First-principles data

Compound; Space group; Case; Method; Remark; Energy relative to the P-3m1 order [meV/atom]
ordered Sn₀.₇₅Ge₀.₂₅Se₂; P2/m; -; rev-vdW-DF2; -; 0.789
TiNbAlC; P6̄m2; P6̄m2-type order, 0% pairs of dissimilar atoms; revPBE; doubtful: it includes the strain energy of another functional's geometry; 2.513
LiSbTe₂; C2; -; DFT-PBEsol; -; 21.53
ordered Mg₀.₅Zn₀.₅O; R3̄m; -; PBEsol+D3; -; -4.433
Mg₂ZnO₃; P6₃/mmc; -; PBE0; doubtful: it includes the strain energy of another functional's geometry; -2.111
Cu₂InScO₄; P312; -; PBE+U; doubtful: it includes the strain energy of another functional's geometry; 17.34
CaMgCl₄; C2/m; C2/m-type order, 67% pairs of dissimilar atoms; DFT (LDA); doubtful: it includes the strain energy of another functional's geometry; -13.18